crystal & theory & shortest bond from adsorbate N to surface W [Å] & C-N bond length within the adsorbate [Å] & N-Si bond length within the adsorbate [Å] & longest Si-C bond length within the adsorbate [Å] \\
\hline
Si(CH$_{3}$)$_{3}$(N(CH$_{3}$)$_{2}$) on W(110) & rev-vdW-DF2 & 2.45 & 1.49 & 1.85 & 1.89 \\